| Formula | Case | Theory | Workfunction [eV] |
|---|---|---|---|
| hafnium ditelluride | free-standing 2D crystal, bilayer, parallel stacking, Te over Hf | PBE+D3(BJ) | 4.73 |